DFT results

1. amorphous HfO2 with 6.7 OH per nm², reaction [C4H9S]* + HfCpCl3 → Cl* + [C4H9S]Hf(C5H5)Cl2 (HfCpCl3 = trichloro(cyclopentadienyl)hafnium) at a full inhibitor layer of butanethiol (bound by BuSH + OH* → C4H9S* + H2O; 3.3 per nm²), 1.19 nm² cell: ωB97M-V//r2SCAN+rVV10 (remark: not checked against measurements; from a constrained structure, not a true saddle; one patch of a glass that a learned potential made; the constraint may raise the top; the products lie above the transition state) transition-state energy relative to the separated reactants -0.48 eV